DFT results

PBEsol predicts that ordered In0.2Ga0.8Sb in R3m has a lattice constant a of 4.381 Å, a lattice constant c of 53.71 Å, a density of 5.595 g/cm³, a mean distance to the nearest neighbour of 2.661 Å and a shortest distance between two atoms of 2.641 Å.
PBE predicts that In_Zr in BaZrO3 in Cmmm (25% In doping, +0.8% biaxial strain in the (110) plane) has a lattice constant a of 5.986 Å, a lattice constant b of 6.027 Å, a lattice constant c of 4.262 Å, a mean distance from the doped site to its 6 nearest neighbours of 2.180 Å and a change in volume per atom of 0.645 %.
PBE gives MoCoAl2 in P4/mmm a lattice constant a of 2.771 Å and a lattice constant c of 7.013 Å.
PBE gives A15 Nb3Au a lattice constant a of 5.230 Å, a density of 11.04 g/cm³, a mean distance to the nearest neighbour of 2.692 Å and a mean distance from Au to its 12 nearest neighbours of 2.924 Å. In the lab, it shows a = 5.203 Å (A15, arc-melted, annealed in vacuum 1 week at 1400 C).
PBEsol predicts that Au_Pt in PtHgIn in P42/mmc (12.5% Au doping) has a lattice constant a of 4.499 Å, a lattice constant c of 6.485 Å, a mean distance from the doped site to its 8 nearest neighbours of 2.831 Å and a change in volume per atom of 0.822 %.
PBEsol gives ordered Hf0.25Ti0.75O2 in Cmmm a lattice constant a of 6.551 Å, a lattice constant b of 6.592 Å and a lattice constant c of 6.026 Å.
PBEsol gives Rh_Pt in Sr4PtO6 in R-3c (1/4 substitution) a lattice constant a of 9.689 Å, a lattice constant c of 11.84 Å, a mean distance from the doped site to its 6 nearest neighbours of 2.044 Å and a change in volume per atom of -0.320 %.
PBE gives Te substituting for Sb in AlSb in F-43m (12.5% Te) a lattice constant a of 6.256 Å, a mean distance from the doped site to its 4 nearest neighbours of 2.799 Å and a change in volume per atom of 1.163 %.